First-principles data

When In₄O₅W [P2₁/c] is calculated with DFT (r2SCAN), the density is 7.21 g/cm³, the energy above competing phases is 83 meV/atom, the cohesive energy is 4.65 eV/atom and the states at Fermi level is 0.10 per eV per atom.
When Co₃Rh₄Zr [I4/mmm] is calculated with DFT (r2SCAN), the volume is 13.7 Å³ per atom.
When AlAu₂Sc [Fm3̄m] is calculated with DFT (r2SCAN), the net moment is 0.00 μB per atom.
We ran r²SCAN+rVV10 on Ag2Ta2Se5 [P21/m] and found that its density is 8.33 g/cm³, its energy above competing phases is 76 meV/atom, its cohesive energy is 4.65 eV/atom and its states at Fermi level is 0.23 per eV per atom.
We ran r²SCAN+rVV10 on AuS₅SbTa [P1̄] and found that its volume is 24.2 Å³ per atom.
We ran DFT (r2SCAN) on Nb₂O₉V₄ [P1] and found that its density is 5.51 g/cm³, its energy above competing phases is 65 meV/atom and its cohesive energy is 6.40 eV/atom.
When AgCMo₆ [Cm] is calculated with DFT (r2SCAN), the volume is 14.7 Å³ per atom.
We ran r²SCAN+rVV10 on MgO₄SnZr [Pc] and found that its energy of formation is -2.83 eV per atom.